DFT results

We ran MACE-MPA-0 (machine-learned potential) on YNbO4 (yttrium orthoniobate) (I-4m2) (+1% uniaxial strain along [110]) and found that its strain energy is 0.427 meV/atom and its stress along the uniaxial loading direction (positive for tension) is 0.907 GPa.

When Co4MoTi (F-43m) (+1% uniaxial strain along [111]) is calculated with MACE-MPA-0 (machine-learned potential), the strain energy is 0.654 meV/atom and the stress along the uniaxial loading direction (positive for tension) is 1.671 GPa.

When SnGeBi2Te5 (R3m) (-2.4% biaxial strain in the (0001) plane) is calculated with rev-vdW-DF2, the strain energy is 8.211 meV/atom and the ⟨σ∥⟩ (tension positive) is -1.551 GPa.

When Hg3Te4Zn (P-4m2) (+2.4% biaxial strain in the (001) plane) is calculated with DFT-PBE, the strain energy is 4.410 meV/atom and the ⟨σ∥⟩ (tension positive) is 0.869 GPa.

When bixbyite diindium trioxide (-2% biaxial strain in the (001) plane) is calculated with DFT-PBEsol, the strain energy is 8.460 meV/atom and the ⟨σ∥⟩ (tension positive) is -5.002 GPa.

We ran DFT-PBE on C5Si4Sn (I-4m2) (-1.5% biaxial strain in the (001) plane) and found that its strain energy is 6.307 meV/atom and its ⟨σ∥⟩ (tension positive) is -5.895 GPa.

We ran PET-OMAD-S (machine-learned potential) on HgPt3 (Pm-3m) (+1.6% biaxial strain in the (111) plane, other dimensions held) and found that its strain energy is 11.05 meV/atom and its ⟨σ∥⟩ (tension positive) is 6.620 GPa.

When AuMn4Zn3 (P4/mmm) (-1% uniaxial strain along [100]) is calculated with MACE-MPA-0 (machine-learned potential), the strain energy is -0.033 meV/atom and the stress along the uniaxial loading direction (positive for tension) is 0.094 GPa.

When InGaN2 (R3m) (+1% uniaxial strain along [0001], other dimensions held) is calculated with GFN1-xTB (tight binding), the strain energy is 0.706 meV/atom and the stress along the uniaxial loading direction (positive for tension) is 1.512 GPa.

When AlNbO4 (aluminum orthoniobate) (Cmmm) (+3% uniaxial strain along [001]) is calculated with SevenNet-l3i5 (machine-learned potential), the strain energy is 8.948 meV/atom and the stress along the uniaxial loading direction (positive for tension) is 8.925 GPa.

When matlockite-type CaClF (+3.6% biaxial strain in the (100) plane) is calculated with DFT-r2SCAN, the strain energy is 12.04 meV/atom and the ⟨σ∥⟩ (tension positive) is 3.212 GPa.

When GeSi (Imm2) (+0.5% biaxial strain in the (010) plane) is calculated with Tersoff (force field), the strain energy is 0.630 meV/atom and the ⟨σ∥⟩ (tension positive) is 0.941 GPa.

When α-nickel sulphide (P6_3/mmc) (-1.5% uniaxial strain along [1-100]) is calculated with PET-OMat-S (machine-learned potential), the strain energy is 0.574 meV/atom and the stress along the uniaxial loading direction (positive for tension) is -0.941 GPa.

When Hf2ZrTiSi4 (Pm) (+0.8% biaxial strain in the (010) plane) is calculated with PET-OMAD-S (machine-learned potential), the strain energy is 1.606 meV/atom and the ⟨σ∥⟩ (tension positive) is 1.935 GPa.

We ran optB88-vdW on Ca2ZnN2 (I4/mmm) (-1.2% uniaxial strain along [110]) and found that its strain energy is 1.107 meV/atom and its stress along the uniaxial loading direction (positive for tension) is -1.835 GPa.

When ClHNa2 (R-3m) (+2% biaxial strain in the (0001) plane) is calculated with revTPSS, the strain energy is 1.866 meV/atom and the ⟨σ∥⟩ (tension positive) is 0.914 GPa.

When Fe3Ni2 (P4/mmm) (+1.5% biaxial strain in the (100) plane) is calculated with EAM (force field), the strain energy is 4.202 meV/atom and the ⟨σ∥⟩ (tension positive) is 3.839 GPa.

We ran DFT (LDA) on BaTl2 (P63/mmc) (+1% biaxial strain in the (0001) plane) and found that its strain energy is 1.789 meV/atom and its ⟨σ∥⟩ (tension positive) is 0.872 GPa.

We ran DFT-r2SCAN on AgNaSe (P4/nmm) (-1.5% biaxial strain in the (001) plane) and found that its strain energy is 2.167 meV/atom and its ⟨σ∥⟩ (tension positive) is -1.199 GPa.

We ran DFT-PBE on a sheet of Pb2SSe (+0.5% biaxial strain in its plane) and found that its strain energy is 0.396 meV/atom and its mean in-plane 2D stress (positive = tensile) is 0.273 N/m.

When NiSi2 (nickel disilicide) (Fm-3m) (+3% biaxial strain in the (001) plane, other dimensions held) is calculated with PET-MAD-S 1.6 (machine-learned potential), the strain energy is 22.68 meV/atom and the ⟨σ∥⟩ (tension positive) is 8.312 GPa.

We ran MACE-MPA-0 (machine-learned potential) on CdHg3Se2Te2 (Pm) (-1.2% biaxial strain in the (001) plane) and found that its strain energy is 2.159 meV/atom and its ⟨σ∥⟩ (tension positive) is -0.858 GPa.

When B4CoFeNi2 (Pm) (-2.4% uniaxial strain along [100]) is calculated with SevenNet-l3i5 (machine-learned potential), the strain energy is 3.483 meV/atom and the stress along the uniaxial loading direction (positive for tension) is -5.827 GPa.

When Sb4S3Te3 (C2/m) (+2% biaxial strain in the (001) plane, other dimensions held) is calculated with PET-OMat-S+D3(BJ) (machine-learned potential), the strain energy is 5.134 meV/atom and the ⟨σ∥⟩ (tension positive) is 1.290 GPa.